Computed values

Q: What does r²SCAN+U shifted to the HSE06 gap give for copper chromium fluoride (CuCrF<sub>5</sub>) (space group C2/c)?
A: The n (E ∥ c, λ = 589 nm) is 1.54, the refractive index n at 589 nm for polarisation normal to (100) is 1.57 and the index of refraction along b at a wavelength of 589 nm is 1.61.

Task: estimate the r2SCAN meta-GGA result for VMn<sub>2</sub>Fe<sub>5</sub> intermetallic (space group I4/mmm).
Answer: V magnetic moment -1.82 μ_B and Mn magnetic moment 3.28 μ_B

Q: What does r²SCAN+rVV10 give for C<sub>14</sub>H<sub>30</sub>N<sub>8</sub>O<sub>4</sub>Pt (space group P-1)?
A: The m<sub>e</sub>* (5° from [1−1−1]) is 0.63 m_0, the electron eff. mass (24° off the (100) normal) is 5.2 m_0 and the m<sub>e</sub>* (17° from [01−1]) is 24 m_0.

Task: estimate the r²SCAN+rVV10 result for C<sub>12</sub>H<sub>17</sub>NO<sub>5</sub>S (space group P-1).
Answer: formation energy -0.34 eV atom⁻¹

Q: What does r²SCAN+rVV10 give for potassium lead lanthanum chloride (KPb<sub>2</sub>LaCl<sub>8</sub>) (space group Pmmm)?
A: The occupation n_3p per K atom is 6.0, the occupied K 3p band centre relative to the VBM is -11.03 eV, the occupation n_6s per Pb atom is 2.0, the occupied Pb 6s band centre relative to the VBM is -5.74 eV, the occupation n_6p per Pb atom is 1.2 and the occupation n_5d per La atom is 1.5.

Task: estimate the r²SCAN+rVV10 result for C<sub>12</sub>H<sub>6</sub>KN<sub>4</sub>O<sub>2</sub>S (space group P2<sub>1</sub>/m).
Answer: occupation n_2p per N atom 3.5, occupied N 2p band centre relative to the VBM -4.39 eV, occupation n_1s per H atom 0.6, occupied H 1s band centre relative to the VBM -6.93 eV, occupation n_3p per S atom 1.4 and occupied S 3p band centre relative to the VBM -8.26 eV

Task: estimate the r2SCAN meta-GGA result for barium palladium platinum arsenide (Ba<sub>2</sub>Pd<sub>3</sub>PtAs<sub>4</sub>) (space group P-4m2).
Answer: Ba 5d PDOS at E<sub>F</sub> (states/eV/Ba atom) 0.44, Pd 4d PDOS at E<sub>F</sub> (states/eV/Pd atom) 0.39, Pt 5d PDOS at E<sub>F</sub> (states/eV/Pt atom) 0.60, As 4s PDOS at E<sub>F</sub> (states/eV/As atom) 0.048 and As 4p PDOS at E<sub>F</sub> (states/eV/As atom) 0.59

Task: estimate the r2SCAN meta-GGA result for Y2CoRhB2N2 (space group P-4m2, no. 115).
Answer: elastic tensor component C<sub>11</sub> 308 GPa, elastic tensor component C<sub>12</sub> 147 GPa, elastic tensor component C<sub>13</sub> 143 GPa, elastic tensor component C<sub>33</sub> 375 GPa, elastic tensor component C<sub>44</sub> 110 GPa and elastic tensor component C<sub>66</sub> 141 GPa

Q: What does r2SCAN meta-GGA give for Mg<sub>4</sub>In<sub>4</sub>Ga intermetallic (space group I4/mmm)?
A: The mean atoms-in-molecules (AIM) basin volume for Mg is 8.5 Å³, the mean atoms-in-molecules (AIM) basin volume for In is 34.2 Å³ and the mean atoms-in-molecules (AIM) basin volume for Ga is 31.0 Å³.

Task: estimate the HSE06 hybrid DFT result for lithium magnesium protactinium selenide (Li<sub>2</sub>Mg<sub>3</sub>PaSe<sub>6</sub>) (space group C2/m).
Answer: calculated minimum direct band gap 2.68 eV

Task: estimate the r2SCAN meta-GGA result for hafnium cobalt boride (Hf<sub>2</sub>Co<sub>21</sub>B<sub>6</sub>) (space group Fm-3m).
Answer: logarithmic volume derivative of the magnetic moment 1.34 and bulk modulus B 222 GPa

Task: estimate the r2SCAN meta-GGA result for CrPt<sub>12</sub>In<sub>3</sub> intermetallic (space group P4/mmm).
Answer: Cr 3d PDOS at E<sub>F</sub> (states/eV/Cr atom) 1.31, Pt 5d PDOS at E<sub>F</sub> (states/eV/Pt atom) 0.86, In 5s PDOS at E<sub>F</sub> (states/eV/In atom) 0.084 and In 5p PDOS at E<sub>F</sub> (states/eV/In atom) 0.084

Task: estimate the r2SCAN meta-GGA result for ordered Hf<sub>0.5</sub>Ti<sub>0.5</sub>Sb<sub>0.5</sub>P<sub>0.5</sub> (space group P6<sub>3</sub>mc).
Answer: abs(C<sub>Q</sub>) for Ti 6.89 MHz, frequency of the uppermost Ti NQR line 1.48 MHz, V<sub>zz</sub> at the Sb nucleus -5.84 ×10²¹ V/m², Sb quadrupolar asymmetry parameter η<sub>Q</sub> 0.00, abs(C<sub>Q</sub>) for Sb 76.7 MHz and frequency of the uppermost Sb NQR line 23.0 MHz

Task: estimate the r2SCAN meta-GGA result for rubidium actinium vanadium oxide (Rb<sub>3</sub>AcV<sub>2</sub>O<sub>8</sub>) (space group P-3m1).
Answer: splitting of the top two valence bands 0.00 eV

Q: What does r2SCAN meta-GGA give for alpha-cristobalite germanium dioxide (space group P4<sub>1</sub>2<sub>1</sub>2)?
A: The in-plane (ab) electron effective mass is 0.45 m_0 and the m<sub>e</sub>*[001] is 0.47 m_0.

Q: What does r2SCAN meta-GGA give for Sc4RhCu2Al (space group R-3m)?
A: The lightness (L*) is 73, the CIE a* is 2, the CIELAB b* is 3 and the CIELAB chroma is 4.